Computed values

We ran hybrid DFT (HSE06) on the point defect Fe(Cu) in copper mercury aluminum telluride CuHg₂AlTe₄ (Pmn2₁) and found that its transition level above valence band (+1/0) is 0.89 eV and its transition level below conduction band (+1/0) is 0.12 eV.

When AlP(110) on a Bi₂SiO₅(110) substrate is calculated with r2SCAN+rVV10 with HSE06 band edges (remark: this method missed its lab check), the conduction offset (film less substrate) is 0.46 eV.